1. fcc Al(111) with 16.3 × 10¹⁴ O atoms/cm², randomly deposited and annealed, mean of 2 samples, 111 Å² surface cell: r2SCAN mean Al-O bond length between added atoms and the substrate 1.80 Å